Computed values

compound & case & theory & remark & initial-state O 1s binding-energy shift (relative to its element's mean in the defect-free film) [eV] & initial-state O 1s binding-energy shift (relative to the same atom without the defect) [eV] \\
\hline
amorphous InGaZnO4 (cooled at 3 K/ps) & O atom (bonded to 1 In, 1 Ga and 2 Zn; 2.81 Å from the defect) at interstitial H (charge +1; as a hydroxyl; nearest metals Zn at 2.5 Å, Zn at 2.6 Å, In at 2.7 Å, Zn at 2.9 Å and Zn at 3.0 Å) & r2SCAN meta-GGA & not checked against measurements; a learned potential made the glass; without the cell's charged background, about 0.2 eV higher per unit of positive charge; with the core hole its sign may differ & 0.32 & 0.03 \\